Computed values

1. a-InGaZnO$_4$ (cooling rate 270 K/ps), Zn atom (bonded to 4 O; 3.61 Å from the defect) at interstitial H (charge +1; as a hydroxyl; nearest metals Zn at 2.4 Å, Zn at 2.5 Å, Ga at 2.6 Å, In at 2.8 Å and Zn at 2.8 Å): LAK on r2SCAN geometries (remark: such values missed their lab check; a learned potential made the glass; includes a lasting rearrangement of the glass) zinc-67 quadrupolar coupling C_Q 15.7 MHz